{"formula": "tetragonal CsMg4PAs2", "sg": "P4/mmm, No. 123", "case": "pressurized to 3 GPa", "xc": "vdW-DF-cx", "remark": "without LO-TO splitting", "highest zone-center phonon [cm-1]": 338}
{"formula": "tetragonal AgHf2Ti", "sg": "P4/mmm, No. 123", "xc": "HSE06", "remark": "without LO-TO splitting", "highest zone-center phonon [cm-1]": 237}